Simulation summary

With rev-vdW-DF2, we obtain for cubic GeSi₁₅F₆₄ (space group P4̄3m) a volume of 16.1 Å³/atom.